[DFT (PBE)] ScZr₂Ni₄Al₂Si₂ in Immm: magnetic moment per atom = 0.00 μB/atom
[r²SCAN+rVV10] CsTbSiS4 in P212121 (remark: 4f moments left out): magnetic moment per atom = 0.00 μB/atom
[a fit to the RPA's screening (on r²SCAN's bands)] RbSnBr₃ in Pnma: screening wave vector = 1.09 Å⁻¹
[r²SCAN+rVV10] ZnSi(OH)6 in R3: ΔH_f = -1.55 eV/atom
[r2SCAN meta-GGA] HfHg in P4/nmm: ΔH_f = -0.08 eV/atom
[r2SCAN meta-GGA] IrOs₂O₆ in P4₂/mnm: density ρ = 11.60 g/cm3, E_coh = 5.53 eV/atom, DOS(E_F) = 0.484 per eV per atom
[r²SCAN+U] Li2CoMnO4 in P1: cell volume per atom = 8.6 Å^3/atom
[G0W0 from r²SCAN] CdPt(BO₃)₂ in R-3, start: r²SCAN: minimum direct G0W0 band gap (r2SCAN starting point) = 4.47 eV, smallest vertical gap minus band gap by single-shot GW on r2SCAN orbitals = 0.00 eV